DFT results

Task: estimate the r2SCAN meta-GGA result for Ni2ZrS4 in No. 65.
Answer: magnetic moment per atom 0.0 Bohr magnetons per atom

Q: What does r2SCAN meta-GGA give for LiYSiSe4 in No. 4?
A: The magnetic moment per atom is 0.0 Bohr magnetons per atom.

Task: estimate the r2SCAN+U result for pyrochlore manganese pyroantimonate.
Answer: magnetic moment per atom 0.0 Bohr magnetons per atom

Task: estimate the r2SCAN meta-GGA result for Zr2MnCo4Sn in No. 166.
Answer: magnetic moment per atom 0.9 Bohr magnetons per atom